formula; symmetry; system; functional; computed bandgap [eV]; experimental value
51R-SiC; R3m, #160; +1% biaxial strain parallel to (0001); PBEsol; 1.84; unstrained SiC (4H, P63mc): band gap = 3.2 eV (298 K)